First-principles data

SiO2(101) (α-cristobalite, single SiOH: 4.9 nm⁻²), C atom (bonded to 3 H and C; 2.6 Å above the adsorbate-free surface's top heavy atom) of intact adsorbed AlEt2Cl, θ = 0.61 nm⁻²; r2SCAN ΔSCF on r2SCAN+rVV10 geometries (remark: its lab check passed, but had no case like this); binding energy E_b of the carbon 1s level with respect to the vacuum level of the surface without adsorbates (calibrated to one measured line) 289.55 eV
phosphosilicate glass (PSG) with P:Si = 1:8 (Si32P4O74 model), reaction P=O + HCl → P(Cl)-OH of one molecule with one P=O bond, one typical site, bond length 1.45 Å, first shell of attacked P: O at 1.45, 1.57, 1.58, 1.58 Å, first shell of double-bonded O: 1 P; r2SCAN+rVV10 (remark: the glass is a bond-switching model); zero-point energy correction to the pre-reaction complex energy (relative to the free gas and the empty glass) 0.06 eV; ΔE_ZPE at the TS (vs. free gas + empty glass) 0.14 eV; zero-point contribution to the energy of reaction (referenced to the isolated molecule and pristine glass) 0.16 eV
PtCu3 (space group Pm-3m), cleavage fracture on (100) planes, AuCu₃-type structure, d = 1.84 Å at the cleavage plane, terminations Cu–Pt and Cu; RPBE on rescaled r2SCAN geometries (remark: not checked against measurements); ideal work of separation to form two surfaces relaxed with (1×1) periodicity 2.81 J m⁻²; rigid W_sep (both faces together, unrelaxed) 2.84 J m⁻²; maximum traction under rigid separation (estimated at the r2SCAN peak-traction opening) 20.7 GPa
Al3YN4 (space group Cm), substitutional Cd impurity at the Y site (CdY), ordered phase of the alloy; DFT-HSE06 (remark: not checked against measurements); ZPL energy for electron capture by the 0 charge state 2.75 eV; reorganisation energy λ for electron capture by a centre of charge 0 0.60 eV; average phonon energy ⟨ħω⟩ for electron trapping at a defect of charge 0 69 meV; lower limit on the Huang–Rhys factor for electron capture by a center of charge 0 8.7; classical electron capture barrier ΔE_b (initial charge 0) 1.92 eV; free-to-bound emission peak (radiative electron capture, initial q = 0) 2.15 eV
one Nb atom on free-standing monolayer h-BN with a Stone-Wales defect, where it lands from below; r2SCAN+rVV10 (remark: the atom heals the defect); QTAIM charge of Nb 0.69 e; Nb magnetic moment (Hirshfeld) 2.66 μ_B; total magnetic moment 3 μ_B; minimum Nb–N distance 2.22 Å; minimum Nb–B distance 2.27 Å
indium monoarsenide (space group F-43m), pure shear stress on the (111) plane in the [1-10] direction; RPBE (remark: the same calculation in r2SCAN missed its lab check); τ_ideal (true shear stress, first peak) 3.89 GPa
the gas-phase protolysis Ti(N(CH3)2)2Cl2 + N2H4 → Ti(N(CH3)2)(NH2NH)Cl2 + HN(CH3)2; PBE0-D3(BJ)//ωB97X-D3(BJ) (remark: the same calculation in ωB97M-V missed its lab check on transition metals' reaction enthalpies); heat of reaction ΔH at 298 K -22.8 kJ mol⁻¹
volume diffusion of silicon in rhodium; DFT-PBEsol (remark: the same calculation in r2SCAN missed its lab check); E(substitutional Si) − E(most stable Si state there) 0.00 eV; energy of substitutional Si paired with an Rh-site vacancy, relative to the lowest-energy Si state there 1.93 eV
a 6-atom Mn cluster on TiN(111), with a full layer of O in the places of the next N, lowest form found, unreacted with the surface; DFT-PBEsol (remark: the same calculation in r2SCAN+rVV10 missed its lab check; a larger cell may hold a lower, longer shape; an idealized termination); binding energy per atom relative to isolated adatoms (positive = bound) -0.19 eV; adatom detachment energy (one atom, final state an isolated adatom) -0.07 eV; per-atom atomisation energy of the adsorbed cluster into gas-phase atoms, leaving the clean slab 2.84 eV; fragmentation energy into adsorbed clusters of 4 and 2 atoms 0.16 eV; fragmentation energy into adsorbed clusters of 3 and 3 atoms -0.04 eV
hafnium zirconate (space group Pc), substitutional Si impurity at the Hf site paired with a substitutional W impurity at the Hf site (SiHf–WHf), polar orthorhombic phase, Hf and Zr in alternate (001) planes, charge 0, spin 1, about C1 symmetry, nucleus: O with 1 W at 2.06 Å, 1 Hf at 2.10 Å and 1 Zr at 2.14 Å, 2.06 Å from the atom with the most spin; DFT-HSE06; p contribution to the site's PAW-sphere spin magnetisation 0.016 electrons
β-Si3N4(0001) with surface densities of 6.0 nm⁻² for NH2 and 6.0 nm⁻² for NH, band of the Si-N stretch of NH2 bonded to Si (3 modes per cell) at the reacting site before the step N-H* + Mo(NtBu)2(NMe2)2 → N-Mo(NtBu)2(NMe2)* + HNMe2, supercell cross-section 1.5 nm²; DFT-PBEsol; average length of the bonds undergoing the stretching vibration 1.732 Å
cubic SrTiO3 (space group Pm-3m), Rh on Sr's site; DFT-HSE06 (remark: less sure for a partly filled d or f shell; the host's gap is unsure); (2+/+) thermodynamic transition level above the valence band edge 0.81 eV; (2+/+) thermodynamic transition level below the conduction band edge 2.52 eV; (+/-) thermodynamic transition level above the valence band edge 2.35 eV; (+/-) thermodynamic transition level below the conduction band edge 0.98 eV
a free-standing (110) film of 2 cation layers cut from tetragonal (P42/nmc) HfO2, indexed on a 3.6 × 3.6 × 5.2 Å cell, in-plane lattice relaxed, with areas as cut, bare; r2SCAN+rVV10 (remark: this method missed its lab check; the film left that phase as it relaxed, and what it became depends on the search); cation interlayer relaxation Δd_1,2 vs. bulk (counted from the surface inward, top and bottom averaged) -5.2 %
hydroxylated (-111) face of monoclinic-phase ZrO2 bearing 4.5 bridging OH groups per square nanometer, C atom (bonded to 2 H, N and C) of intact adsorbed BuNH2, θ = 0.75 nm⁻²; r2SCAN on r2SCAN+rVV10 geometries (remark: a bond of the surface opens); C Bader charge (ground state) 0.40 e; Bader charge on C in the core-hole state, including the charge of the hole -0.75 e; gain in QTAIM electron population of the adsorbate due to the core hole (exaggerates the charge transfer) 0.13
Al7ScN8 (space group Cm), substitutional K impurity at the Al site (KAl), atomically ordered alloy, substitution at the 2a Wyckoff site, 4 neighbouring N atoms, average site–N distance 1.91 Å; DD-RSH-CAM; (2+/+) thermodynamic transition level above the valence band edge 1.01 eV; (2+/+) thermodynamic transition level below the conduction band edge 4.99 eV; (+/0) thermodynamic transition level above the valence band edge 1.71 eV; (+/0) thermodynamic transition level below the conduction band edge 4.30 eV
Ge(001) 2×1 surface without co-adsorbates, reaction Ga(CH3)2* → GaCH3* + CH3* (decomposition of an adsorbed fragment; the group's CH3 moves to a surface Ge atom that is three or more bonds from its site, and its Ga atom bonds to a surface Ge atom that is bonded to its site) at neighbouring atoms of two dimers in one row (Ge-Ga(CH3)2 and Ge-CH3), periodic surface cell, 2.56 nm²; transition-state theory on RPBE//r2SCAN+rVV10 (remark: r2SCAN+rVV10 missed its lab check on barriers; a lower path may exist; the surface rearranged as it relaxed); log10[k(300 °C)/s⁻¹] 5.3; log10[k(400 °C)/s⁻¹] 6.3; log10[k(500 °C)/s⁻¹] 6.9
amorphous ternary oxide containing indium and gallium in a mole ratio of 1 to 1, O atom (neighbours Ga at 1.82 Å (which has 4 O), Ga at 2.08 Å (4 O), In at 2.15 Å (6 O), In at 2.27 Å (6 O); 2.36 Å from the defect) at an O vacancy (charge 0; the missing O was bonded to 1 In and 2 Ga; nearest metals In at 1.5 Å, Ga at 1.8 Å, Ga at 2.5 Å, Ga at 3.0 Å and Ga at 3.6 Å), 1 eV broadening, energies calibrated against the measured ZnO peak; r2SCAN with half a core hole (remark: such values missed their lab check; a learned potential made the glass); X-ray absorption onset E_onset at the O K edge (0.25 Mb criterion) 531.96 eV; centroid energy of the O K-edge absorption spectrum between 528 and 548 eV 538.88 eV; 1st peak energy in O K-XANES (of 3 peaks) 534.3 eV; O K-edge NEXAFS peak energy (2nd peak out of 3) 541.4 eV; oxygen K-edge NEXAFS peak position (3rd peak out of 3) 546.3 eV
amorphous InGaZnO_x (In/Ga/Zn molar ratio 1/4/1), O atom (bonded to 3 Ga at 1.86 to 1.99 Å), defect-free, melt-quenched sample 7; LAK on r2SCAN geometries (remark: such values missed their lab check; a learned potential made the glass); ¹⁷O NMR quadrupolar coupling parameter C_Q 5.50 MHz
Ru(0001) with a (2×2) O adlayer at quarter-monolayer coverage in hcp hollows, band of the antisymmetric Ru-O stretch of O bonded to Al and three Ru (one mode per cell) at the reacting site after the step AlMe3 → AlMe2* + Me*, supercell cross-section 1.0 nm²; DFT-PBEsol (remark: such values missed their lab check in r2SCAN+rVV10; the product may have lower forms); vibrational frequency in the harmonic approximation 328 cm^-1
a single Nb adatom at a close-packed step of V(110); DFT-PBEsol (remark: the same calculation in r2SCAN+rVV10 missed its lab check on metal adatoms); energy change on adsorbing a free atom at the step's foot (negative if bound) -7.559 eV
amorphous ternary oxide containing indium and gallium in a mole ratio of 1 to 5, O atom (bonded to 1 In and 2 Ga; 3.50 Å from the defect) at interstitial H (charge -1; as a hydroxyl; nearest metals Ga at 2.2 Å, Ga at 2.4 Å, In at 2.7 Å, In at 3.0 Å and Ga at 3.2 Å); DFT-r2SCAN (remark: not checked against measurements; a learned potential made the glass; metals trap two of the electrons, and in HSE06 such forms are almost never as stable as charge +1; includes a lasting rearrangement of the glass; without the cell's charged background, about 0.2 eV higher per unit of positive charge; with the core hole its sign may differ); initial-state contribution to the O 1s binding energy shift from the average over O atoms in the defect-free film 0.07 eV; defect-induced initial-state shift in the O 1s binding energy of the same atom -0.09 eV
gaseous SbCl2(NHtBu)⁺, doublet, cation of: (tert-butylamido)dichloroantimony; ωB97X-D3(BJ) (remark: the ion is at best metastable); E_ZPE 3.811 eV
clean (111) surface of iridium, band of the bend of CH bonded to two C and Ir (the 5th highest in wavenumber of 5 such; 3 modes per cell) at the reacting site before the step C5H5* + H* → CpH (earlier: CpH dissociates at a bond to H), supercell cross-section 1.0 nm²; r2SCAN+rVV10 (remark: such values missed their lab check in r2SCAN+rVV10); minimum harmonic wavenumber among the band's modes 839 cm^-1; harmonic wave number of the uppermost mode in the band 862 cm^-1
gas-phase reaction RhCl3 + CH3SH → Rh(CH3S)Cl2 + HCl; ωB97X-D3(BJ) (remark: a ground state's spin is unsure); entropy change of the reaction at 298 K and 1 bar -0.8 J/(mol K); change in zero-point energy on reaction -4.1 kJ mol⁻¹
Ge dangling bond (backed by three Ge) with added F near the nitrided GeO2/Ge(001) interface, distance from interface 2 into the Ge: 0.9 Å; HISS (remark: one site in one model; the site was built around H, so may be tight; a lower structure may be missing; the defect moves or rebonds away from this site; not checked against measurements); detachment energy of fluorine as a free atom, with the charge state staying at -1 1.26 eV
layered hexagonal (held flat) AlN with Mg on 25% of the cation sites and Hf on 25% of the cation sites, with the dopants filling whole columns along c, stress-free, Al24Mg12Hf12N48 cell; DFT-PBEsol (remark: not checked against measurements); ΔE vs. wurtzite (B4) 30.1 meV per formula unit
amorphous Al2O3 with a surface OH density of 7.2 nm⁻², band of the Al-O stretch of OH bonded to Al (mixed with the motion of the slab's own bonds; the higher in wavenumber of 2 such; one mode per cell) at the reacting site before the step O-H* + HfCl4 → O-HfCl3* + HCl, supercell cross-section 1.1 nm²; DFT-PBEsol (remark: not checked against measurements; one small patch, and a learned potential made the glass; other bonds also changed, which the equation doesn't show); out-of-plane IR intensity per cell 44 km/mol
the aqueous cleavage of the Hf-O bond of Hf(OH)3-OZr(OH)3 (a cluster model of doped or mixed HfO2) by HCl, 3 further explicit waters, etchant at 1 mol/L, its parts already together, a path on which the metal first binds the new group; r2SCAN-D4/SMD//B3LYP-D4 (remark: this method missed its lab check; includes the metal's uptake of water; the metal may hold too few waters; forms with a further bridge, which can be much lower, were left out); Gibbs energy of the Hf–O cleavage transition state (TS2) at 25 °C measured from the reactants at infinite separation -67.2 kJ mol⁻¹
a shorted capacitor of polar (Pca21) Hf0.5Zr0.5O2 (001) between Ti-ended TiN(111) electrodes, 8 cation planes thick, ordered alloy, rock-salt TiN strained to fit the film, single domain, polarization counted from cubic fluorite, with Sn in place of all the outermost cations at its top interface, polarized away from the top interface; RPBE on r2SCAN+rVV10 geometries (remark: the same calculation in HSE06 missed its lab check; an interface reacted; the film became distorted at an interface); electron Schottky barrier height with polarization pointing away from the interface 2.39 eV; electron SBH at the interface on the head side of the polarization vector 0.56 eV; p-type Schottky barrier with polarisation pointing away from the interface 1.74 eV; hole barrier height for polarization directed toward the interface 3.58 eV
4H-carborundum, substitutional P impurity at the C site paired with interstitial C (P_C–C_i), C(h) site, total magnetization 1 μ_B (q = 0) and 0 μ_B (q = -1); DFT-HSE06 (remark: such values missed their lab check); free-to-bound emission linewidth at 0 K (electron capture in charge state 0) 0.36 eV; PL band width W(0 K) for hole capture by the -1 state 0.41 eV
aqueous H2SO5 oxidation of the Ge–H bond in the SiGe model cluster GeH2(SiH3)–H, 3 additional explicit water molecules, 1 M preassociated etchant, single-step oxidation; r2SCAN-D4/SMD//B3LYP-D4 (remark: this method missed its lab check); ΔG_RC relative to isolated reactants (T = 25 °C) 30.9 kJ mol⁻¹; transition-state Gibbs free energy relative to separated reactants, Ge-O and H-O formation, Ge-H and O-O cleavage and H transfer at 25 °C 73.7 kJ mol⁻¹; ΔG of the product complex vs. separated reactants (25 °C) -355.5 kJ mol⁻¹
aluminium nitride, substitutional vanadium impurity at the Al site, total magnetic moment 1 μB for q = +1 and 2 μB for q = 0; DD-r2SCAN (remark: such values missed their lab check); energy released on relaxing charge state +1 from the equilibrium geometry of charge state 0 to its own 0.86 eV; Huang–Rhys S of the final charge state +1 after a vertical transition at the geometry of charge state 0 9.5; accepting-mode phonon energy ħΩ for charge state +1, along the +1/0 configuration coordinate 86 meV; energy released on relaxing charge state 0 from the equilibrium geometry of charge state +1 to its own 0.88 eV; Huang–Rhys S of the final charge state 0 after a vertical transition at the geometry of charge state +1 10; accepting-mode phonon energy ħΩ for charge state 0, along the +1/0 configuration coordinate 82 meV